AlIn2Zr3 (space group P4/mmm) | hybrid DFT (HSE06) | electronic density of states near the Fermi level (within about 0.4 eV) 0.508 states/eV per atom
Bi2CuAgSr2 (space group Amm2) | DFT (PBEsol) | electronic density of states near the Fermi level (within about 0.4 eV) 0.140 states/eV per atom
Zn4AgCa (space group F-43m), Sr(Ca), on 1 of 4 sublattice sites | DFT (r2SCAN) | electronic density of states near the Fermi level (within about 0.4 eV) 0.373 states/eV per atom
A15 Nb3Te, In(Nb), on 1 of 24 sublattice sites | DFT (PBEsol) | electronic density of states near the Fermi level (within about 0.4 eV) 0.602 states/eV per atom
Cu4HfMg (space group F-43m), Pd(Cu), on 1 of 16 sublattice sites | hybrid DFT (HSE06) | electronic density of states near the Fermi level (within about 0.4 eV) 0.363 states/eV per atom
AgAuPdSc (space group I-4m2) | DFT (PBEsol) | electronic density of states near the Fermi level (within about 0.4 eV) 0.374 states/eV per atom
Pd12Sr (space group Immm), neutral N(i), supercell size: 26 atoms | hybrid DFT (HSE06) | electronic density of states near the Fermi level (within about 0.4 eV) 0.841 states/eV per atom
Sr2Pd4GeBi3 (space group P-4m2), neutral V(Bi) (5-fold site), supercell size: 30 atoms | DFT (r2SCAN) | electronic density of states near the Fermi level (within about 0.4 eV) 0.531 states/eV per atom
Mn2ScYCSi2 (space group Cm), vanadium dopant on a manganese site (site 1 of 2), on 1 of 8 sublattice sites | DFT (r2SCAN) | electronic density of states near the Fermi level (within about 0.4 eV) 0.522 states/eV per atom | spin polarization near the Fermi level -2.64 % | total spin moment per cell 11.99 μ_B | largest on-site spin moment 2.191 μ_B
Pd3V (space group Pm-3m), Rh(V), on 1 of 8 sublattice sites | optB88-vdW | electronic density of states near the Fermi level (within about 0.4 eV) 1.165 states/eV per atom | spin polarization near the Fermi level 44.23 % | largest on-site spin moment 1.388 μ_B
delta-Sb2Te, Fe(Sb) (site 2 of 3), on 1 of 24 sublattice sites | r²SCAN+rVV10 (remark: doubtful) | electronic density of states near the Fermi level (within about 0.4 eV) 0.183 states/eV per atom | spin polarization near the Fermi level -11.36 %
CoSn2 (space group I4/mcm), Na substituting for Co, 1 in 8 | DFT (PBEsol) | electronic density of states near the Fermi level (within about 0.4 eV) 0.575 states/eV per atom
PbAg2Te3 (space group Cm) | hybrid DFT (HSE06) | electronic density of states near the Fermi level (within about 0.4 eV) 0.231 states/eV per atom
In3Sc10Te3 (space group P-62m) | hybrid DFT (HSE06) | electronic density of states near the Fermi level (within about 0.4 eV) 0.590 states/eV per atom
PdLaSiGe (space group Amm2) | r²SCAN+SOC | electronic density of states near the Fermi level (within about 0.4 eV) 0.388 states/eV per atom
AlWTi2 (space group P4/mmm) | vdW-DF3-opt1 | electronic density of states near the Fermi level (within about 0.4 eV) 0.671 states/eV per atom
Zr5Ga3O (space group P63/mcm), Sn substituting for Zr (17-fold site), 1 in 20 | hybrid DFT (HSE06) | electronic density of states near the Fermi level (within about 0.4 eV) 0.428 states/eV per atom
Ni2Ba3O6 (space group I4/mmm) | DFT (PBEsol) | electronic density of states near the Fermi level (within about 0.4 eV) 0.626 states/eV per atom | spin polarization near the Fermi level 2.89 % | polycrystalline shear modulus in the Voigt-Reuss-Hill approximation 50.40 GPa | isotropic Young's modulus in the Voigt–Reuss–Hill (VRH) scheme 131.1 GPa | elastic modulus C11 170.3 GPa | elastic modulus C12 104.1 GPa
α-Sn, Pt(Sn), on 1 of 32 sublattice sites | DFT (r2SCAN) | electronic density of states near the Fermi level (within about 0.4 eV) 0.240 states/eV per atom
Fe5Ge3 (space group P63/mcm), Co(Fe) (8-fold site), on 1 of 20 sublattice sites | r²SCAN+rVV10 | electronic density of states near the Fermi level (within about 0.4 eV) 0.692 states/eV per atom | spin polarization near the Fermi level -55.39 % | largest on-site spin moment 2.826 μ_B
L12 Ir3Ti, W(Ir), 16.7% W substitution | DFT (r2SCAN) | electronic density of states near the Fermi level (within about 0.4 eV) 0.785 states/eV per atom
Pd5Se2 (space group P-1), S substituting for Se, 1 in 8 | optB88-vdW | electronic density of states near the Fermi level (within about 0.4 eV) 0.643 states/eV per atom
Mo2AsP (space group Pmc21) | HSEsol | electronic density of states near the Fermi level (within about 0.4 eV) 0.383 states/eV per atom | energy relative to the composition-weighted average of MoAs and MoP in their Pnma forms 23.46 meV atom⁻¹
Al3Cu3Pt4 (space group P3m1), neutral V(Pt) (next to 4 Al and 4 Cu), supercell size: 30 atoms | hybrid DFT (HSE06) | electronic density of states near the Fermi level (within about 0.4 eV) 0.286 states/eV per atom